First-principles data

Formula & Space group & System & lab value & Functional & Remark & Result \\
\hline
TlNO3 & R3m & - & - & r²SCAN & doubtful: it relaxed to a cell whose proportions differ from the given one's by over 8% & direction-averaged hole mass m$_h$ (harmonic mean) 3.641 m0; isotropic shear modulus μ (Hill approximation) 6.46 GPa; E$_{Hill}$ 17.51 GPa; elastic stiffness coefficient c$_{11}$ 46.83 GPa; elastic stiffness coefficient c$_{12}$ 24.90 GPa \\
Ti4N3O & Cmmm & - & - & TM & - & DOS near E$_F$ (about ±0.2 eV) 0.398 states/eV per atom \\
Sr$_3$Sc$_2$O$_6$ & No. 139 & - & - & SevenNet-l3i5 (machine-learned potential) & - & isotropic shear modulus μ (Hill approximation) 47.45 GPa; E$_{Hill}$ 122.8 GPa; elastic stiffness coefficient c$_{11}$ 147.6 GPa; elastic stiffness coefficient c$_{12}$ 96.65 GPa; elastic stiffness coefficient c$_{13}$ 59.44 GPa; elastic stiffness coefficient c$_{33}$ 170.0 GPa \\
Mg5TiAl2 & C222 & - & - & PBEsol+DMFT & - & maximum PM-phase persistent d-shell moment 0.839 Bohr magnetons; max. instantaneous d moment 1.927 Bohr magnetons; quasiparticle mass enhancement 1.396 \\
TiN & P63/mmc & started as NiAs type & TiN (phase not stated): band gap 0 eV (metallic, no gap) & HSEsol & - & calculated band gap 0.00 eV \\
Pb$_2$Sn$_2$HgS$_5$ & No. 8 & - & - & rev-vdW-DF2 & - & formation energy -0.55 eV/atom \\
SrNiCu$_2$ & No. 160 & - & - & PET-OMat-S (machine-learned potential) & - & isotropic shear modulus μ (Hill approximation) 26.35 GPa; E$_{Hill}$ 68.93 GPa; elastic stiffness coefficient c$_{11}$ 140.6 GPa; elastic stiffness coefficient c$_{12}$ 57.36 GPa; elastic stiffness coefficient c$_{13}$ 21.18 GPa; elastic stiffness coefficient c$_{33}$ 86.03 GPa \\
ScIn$_2$ & No. 191 & - & - & LDA & - & calculated band gap 0.00 eV \\